DFT results

crystal, symmetry, case, functional, remark, result
Hf3NbO, "Pm-3m, no. 221", -, DFT (r2SCAN), -, ΔEf -1.08 eV/atom
MgAlVO4, Imma, -, DFT (r2SCAN), -, maximum local moment m_max 1.52 μ_B; saturation magnetisation μ_0M_s 0.00 T; energy of the lowest non-ferromagnetic order relative to the ferromagnetic state -33 meV per magnetic atom
Tl2CdTiTe4, "I-42m, no. 121", -, "the study of doping limits (r2SCAN+rVV10, against HSE06's band edges)", -, n-type doping limit below the conduction band minimum 0.21 eV
MgNb3Ru4, "I4/mmm, no. 139", neutral niobium vacancy, DFT (r2SCAN), -, change in total supercell magnetisation on introducing a vacancy 0.00 μ_B
Ta2Nb3Re5, "P4/mmm, no. 123", -, DFT (r2SCAN), -, net magnetization 0.00 μB/atom
PtGeSe, P213, -, DFT (r2SCAN), -, electronic part of the relative permittivity at the r²SCAN level 20.10
Li15CuNi4(PO4)8, "P1, no. 1", -, r2SCAN+U, the magnetic order is undecided, maximum local moment m_max 1.69 μ_B; saturation magnetisation μ_0M_s 0.15 T; energy of the lowest non-ferromagnetic order relative to the ferromagnetic state 0.0 meV per magnetic atom
Mn3VS4, R-3m, -, r2SCAN+rVV10, -, bulk modulus B0 89 GPa
Ti2MnRh, "Fm-3m, no. 225", -, DFT (r2SCAN), -, ΔEf -0.53 eV/atom
Nb9Ga4C8, R-3m, interstitial He, DFT (r2SCAN), -, binding energy of an extra helium atom to the host lattice -1.30 eV; relaxation volume of one He interstitial 3.1 Å^3
YZr12C8O8, R-3m, -, DFT (r2SCAN), -, net magnetization 0.00 μB/atom
LiFe7Co16Sn7P, "F-43m, no. 216", -, "r2SCAN, Reuss's bound at 300 K", -, bulk modulus in the Reuss approximation at T = 300 K from the r2SCAN meta-GGA 168.3 GPa
Bi4HgW3O16, "Cc, no. 9", -, hybrid DFT (HSE06), -, calculated band gap 3.43 eV
SrLaNiTaO6, Pc, (011) surface, r2SCAN+U, may be polar, surface formation energy 1.34 J m⁻²
La2Th2CN3, "Pmmm, no. 47", -, DFT (r2SCAN), -, net magnetization 0.00 μB/atom
Sc4AsSe3, "I4/mmm, no. 139", -, r2SCAN+rVV10, -, D_calc 5.05 g cm⁻³; formation energy with respect to competing phases 11 meV per atom; atomization energy per atom 5.32 eV/atom; Fermi-level density of states 0.45 per eV per atom